First-principles data

With r²SCAN on HSE06 geometries, we obtain for the point defect Tc_Al in wurtzite AlN (charge +2, spin 1, about C3v symmetry, nucleus: Al with 4 N at 1.86 to 1.96 Å, 3.18 Å from the atom with the most spin, mean of 6 alike) (remark: the isotropic part lacks core polarization) a ²⁷Al isotropic hyperfine coupling constant of 9.41 MHz and an axial part b of the aluminum-27 hyperfine interaction (A∥ = A_iso + 2b) of 1.27 MHz.